r2SCAN predicts that a Zn atom (bonded to 4 O at 1.99 to 2.05 Å) in amorphous oxide with a metal composition of In:Ga:Zn = 2:1:3 (non-defective cell, melt-quench realization 5) (remark: such values missed their lab check; a learned potential made the glass) has a quadrupole coupling C_Q of ⁶⁷Zn of 17.0 MHz and a field-gradient asymmetry η of 0.67.

HISS gives an O-vacancy defect near the HfO2(100) (orthorhombic)/SiO2 (amorphous) interface (z = 4.6 Å into a-SiO2 (z = 0 at interface 2), bonding neighbors: 2 Si) (remark: one site in one model; shallow levels aren't counted) a stable charge with the Fermi level at the VBM of orthorhombic HfO2 of 2 e and a stable charge with the Fermi level at the CBM of orthorhombic HfO2 of 0.00 e.

HSE06 predicts that an iridium atom occupying a gallium lattice site (IrGa) in zinc-blende GaAs (charge +1, spin 1/2, about C3v symmetry, nucleus: Ga with 4 As at 2.45 to 2.46 Å, 7.97 Å from the atom with the most spin, mean of 3 alike) (remark: sensitive to the k-mesh; rough, as it's sensitive to the k-mesh; the isotropic part lacks core polarization) has an isotropic ⁶⁹Ga hyperfine coupling a of 21.8 MHz and an axial ⁶⁹Ga hyperfine coupling b (A∥ = a + 2b) of 1.18 MHz.

r²SCAN+rVV10 predicts that aluminum and gadolinium co-doped monoclinic HfO2 (P21/c) on 6.25% and 6.25% of cation sites respectively, with 3.12% of O sites vacant for charge compensation (zero pressure, one Hf28Al2Gd2O62 SQS) (remark: not checked against measurements) has a shortest edge of the pseudocubic cell of 5.103 Å, a middle edge of the pseudocubic cell of 5.143 Å and a longest edge of the pseudocubic cell of 5.329 Å.

HSE06-D3(BJ)//r²SCAN+rVV10 gives the ligand transfer F* + In(CH3)3 → CH3* + InF(CH3)2, which hands CH3 to a top Si atom (originally bonded to 3 O and 1 F) on amorphous SiO2 with 4.1 F per nm² (1.45 nm² cell) (remark: r2SCAN+rVV10 missed its lab check on barriers; one patch of a glass that a learned potential made; the surface is metastable, as it has a lower form) an activation barrier (from the adsorbed state) of 1.43 eV, a transition-state energy (relative to the separated reactants) of 0.69 eV, a reverse barrier (from the adsorbed products) of 1.27 eV and an overall barrier (largest rise from any state to a later one, desorption included) of 1.43 eV.

r²SCAN+rVV10 predicts that the etch step F(g) → F (on its neighbour Si), with none of the surface's bonds parted (the first reaction of F• near the Si-Si dimer bond of (*Si)2(*SiI)SiI) on mono-I-terminated Si(100)-(2×1) (one I bonded to each dimer atom) (1.18 nm^2 surface supercell) (remark: includes the strain of a crowded layer; its electronic state is in doubt; the etchant has already bound at the start; the saddle may be that of another motion) has a Si-F distance at the transition state (a bond that the reaction forms) of 2.03 Å and a lower bound on the transition state's imaginary frequency of 258 cm-1.

HSE06 predicts that Pb on Al's site in In3AlAs4 (P-43m) (an ordered alloy) (remark: this charge state isn't settled) has a distance from the Pb atom to its nearest neighbour, As (charge +1) of 2.69 Å and a displacement of the Pb atom from the lattice site (charge +1) of 0.01 Å.

PBEsol on HSE06 geometries gives Bi on Si's site in beta-Si3N4 (P63/m) (charge -2, spin 1/2, about Cs symmetry, nucleus: Si with 4 N at 1.67 to 1.77 Å, 2.92 Å from the atom with the most spin, mean of 2 alike) (remark: the isotropic part lacks core polarization) an isotropic ²⁹Si hyperfine coupling a of -12.6 MHz and an axial ²⁹Si hyperfine coupling b (A∥ = a + 2b) of -0.93 MHz.

ωB97X-D3(BJ) gives the gas-phase ZrF4 + Si2Cl6 silylation product complex before separation into Zr(SiCl3)F3 and SiCl3F (multiplicity = 1) a Zr-F distance (bond that the reaction breaks) of 2.44 Å, a Zr-F Mayer bond order (bond that the reaction breaks) of 0.13, a Si-Si distance (bond that the reaction breaks) of 4.20 Å, a Si-Si Mayer bond order (bond that the reaction breaks) of 0.00, a Zr-Si distance (bond that the reaction forms) of 2.71 Å and a Zr-Si Mayer bond order (bond that the reaction forms) of 0.67.

r²SCAN+rVV10 predicts that a single CO molecule on freestanding graphene with a pore formed by removing one six-carbon ring and capping each of the 6 edge atoms with one H (at the saddle point for passage through the sheet) has a widening of the opening (mean in-plane move of the nearest atoms away from the guest) of 0.10 Å.

PBEsol gives S_i migration in CuAu-I ordered In0.5Ga0.5As (P-4m2) (an ordered alloy, path: the lowest for long-range travel within one plane, charge 0) (remark: not checked against measurements) a migration barrier of 0.78 eV.

RPBE on r²SCAN+rVV10 geometries gives a shorted capacitor of polar (Pca21) HfO2 (001) between NiSi2(110) electrodes (8 cation planes thick, fluorite-type NiSi2 strained to fit the film, abrupt single-domain model, polarization counted from cubic fluorite, polarized from bottom to top, with one O moved from the film's outermost layer into the electrode at the top interface, one per 79 Å², neutral cell) (remark: the same calculation in r2SCAN+rVV10 missed its lab check; includes a change in the film far from the defect) an energy to move that O into the electrode of 3.20 eV.